DFT results

According to r2SCAN+rVV10, a (0001)-oriented surface of CuGaTe2 (copper gallium telluride) (R3m, No. 160) (outermost layer Te, subsurface Ga) has a work function φ of 4.3 eV.